Simulation summary

WMoSi$_{4}$(110) slab [P4/mmm], 4.6 Å thick film / DFT-PBE / surface energy: 2.1 J/m²
SrCd [Pm$\bar{3}$m] / DFT-r2SCAN / lattice constant a: 4.040 Å [observed: a = 4.003 Å (cubic)]